Task: estimate the r2SCAN+rVV10 result for a surface O atom (bonded to Si, and to Cu of the adsorbate; 0.4 Å below the adsorbate-free surface's top heavy atom) beside the adsorbed product of the step O-H* + Cu(dmap)2 → O-Cu(dmap)* + Hdmap (dmap = 1-dimethylamino-2-propoxo) on OH-terminated α-cristobalite SiO₂(101) bearing 4.9 single Si–OH groups per square nanometer (0.61 nm⁻² coverage) (remark: the product may have lower forms).
Answer: bond length O-Si 1.59 Å and bond length O-Cu (to the adsorbate) 1.84 Å